[SCAN] Ti3Ta3Al2C4 [P3m1], Ge replacing Al (Ge_Al) (next to 6 Al and 6 Ta), 1 in 8: density of states within about 0.4 eV of the Fermi energy = 0.316 states/eV per atom